First-principles data

Formula	Symmetry	Method	Mean nearest-neighbor distance d_NN(Ta) [Å]
orthorhombic ordered ZrTa0.5Nb1.5N	#74	r²SCAN	2.101